First-principles data

* InSc$_{2}$Mg (No. 225), neutral antisite Mg on the Sc sublattice, periodic cell with 32 atoms: r2SCAN average outward movement of the atoms coordinating the defect site -0.008 Å, greatest distance moved by any host atom 0.032 Å
* Ca2Pd2Ga (C2/c), (100) surface, 4.8 Å film: rev-vdW-DF2 (remark: doubtful) near-Fermi-level density of states (DOS, window half-width ≈ 0.2 eV) 0.572 states/eV per atom
* (101)-oriented IrRu$_{2}$Hf$_{3}$ surface (No. 123), 9.2 Å slab: PBEsol γ$_{surf}$ 2.70 J m⁻²
* Ca3Cu2O5 (Immm): PBEsol+U near-Fermi-level density of states (DOS, window half-width ≈ 0.4 eV) 0.191 states/eV per atom
* GaAl4PSb4 (Imm2), (100) surface, 6.4 Å film: r2SCAN electron affinity χ 4.86 eV
* In4Ga2As5Sb (P1), neutral As vacancy (site 1 of 5), 24-atom cell, from the pure elements: vdW-DF3-opt1 (remark: doubtful: it includes the strain energy of another functional's geometry) ΔE$_{f}$ 2.13 eV
* Hf3PtS8, neutral S vacancy (site 4 of 4) in a sheet, 36-atom cell, from the pure elements: PBEsol ΔE$_{f}$ 1.70 eV
* Co$_{4}$WV$_{3}$Ge$_{4}$ (No. 6): PBEsol formation energy -0.31 eV/atom
* (010)-oriented ErSeO$_{3}$Cl surface (No. 62), 3.5 Å slab: PBEsol γ$_{surf}$ 0.43 J m⁻²
* Zn$_{2}$AuCu$_{5}$Ba$_{8}$ (No. 42): PBEsol near-Fermi-level density of states (DOS, window half-width ≈ 0.4 eV) 0.766 states/eV per atom, ΔE$_{mix}$ vs. Pmm2 Ba$_{4}$Au$_{3}$Zn and Pmm2 Ba$_{4}$Cu$_{3}$Zn 0.217 meV atom⁻¹
* AcSrO$_{2}$I (No. 107): r2SCAN bulk elastic modulus 36 GPa
* wurtzite-stannite HgCu$_{2}$GeS$_{4}$ (No. 31), Si-for-Ge substitution, substitution level 1/4: LDA computed energy of the lowest unoccupied state relative to the highest occupied state 0.149 eV, computed widest band gap in the vicinity of the Fermi level 0.250 eV; vs measured: undoped HgCu2GeS4 (high-temperature orthorhombic, Pmn21): band gap 1.6 eV